polar orthorhombic HfO2 (Pca21, no. 29), substitutional scandium on the hafnium site adjacent to substitutional tantalum on the hafnium site, charge -1, spin 1/2, about C1 symmetry, nucleus: O with 1 Ta at 2.13 Å and 3 Hf at 2.13 to 2.24 Å, 2.13 Å from the atom with the most spin
functional: HSE06
remark: the electron may be partly the host's own
¹⁷O Fermi contact term: 1.22 MHz
¹⁷O anisotropic HFCC A_aniso (A∥ = A_iso + 2A_aniso): -3.62 MHz
¹⁷O quadrupole coupling constant: 0.93 MHz
η_EFG: 0.74
N↑ − N↓ in the atom's Voronoi cell: 0.040 electrons
spin-up minus spin-down p occupation in the atom's PAW sphere: 0.007 electrons